Calculated properties

| compound | symmetry | case | theory | result |
|---|---|---|---|---|
| BaSrIn | F$\bar{4}$3m | (110) slab, 5.8 Å thin film | mTASK | density of states within about 0.2 eV of the Fermi level 1.545 states/eV per atom |
| Hf$_{2}$Zr$_{3}$N$_{5}$ | I4/mmm | (001) slab, 11.3 Å thin film | DFT (PBEsol) | density of states within about 0.2 eV of the Fermi level 0.337 states/eV per atom |
| VCr | Fd-3m | - | DFT-LDA | density of states within about 0.2 eV of the Fermi level 0.930 states/eV per atom; mean Fermi velocity 4.630 10⁵ m/s |
| YRhAl$_{4}$Ge$_{2}$ | R$\bar{3}$m | - | DFT (PBEsol) | density of states within about 0.2 eV of the Fermi level 0.267 states/eV per atom; shear modulus (Hill average) 50.82 GPa; Young's modulus (Hill average) 129.2 GPa; elastic constant C11 161.6 GPa; elastic constant C12 71.49 GPa; elastic constant C13 55.37 GPa |